Simulation summary

CoNi2Cu2 (space group No. 160) by PET-OMat-S (machine-learned potential) => elastic constant C44 62.34 GPa, Poisson's ratio (Hill average) 0.312, longitudinal speed of sound in a polycrystal 5.570 km/s, transverse speed of sound in a polycrystal 2.911 km/s, elastic Debye temperature 434.1 K
HfIr3Rh3As4 (space group Amm2) by MACE-MPA-0 (machine-learned potential) => formation energy -0.36 eV per atom